LiCa₂AgF₆ (space group R3, No. 146) by DFT-r2SCAN => total (electronic + ionic) dielectric constant 9.6
Pt5SnSb (space group P4/mmm) by PET-OMat-S (machine-learned potential) => ΔHf -0.33 eV atom⁻¹
vanadium(V) fluoride (space group P4/n, No. 85), at 6 GPa by GW (G₀W₀@PBEsol) => calculated E_gap 6.94 eV
Ba3ZrTi2O9 (space group P-3m1) by mBJ => calculated minimum vertical band gap 3.248 eV